According to r2SCAN+SOC, MgCdS2 (Pna21) has a r2SCAN gap with the coupling of 2.79 eV. At the r2SCAN+SOC level, Fr2HgF4 (I4/mmm) shows a r2SCAN gap with the coupling of 2.41 eV. According to r2SCAN+SOC, thallium(III) bromide (C2/m) has a r2SCAN gap with the coupling of 1.70 eV. According to r2SCAN+SOC, LiTaOsGe (F-43m) has a r2SCAN gap with the coupling of 0.74 eV.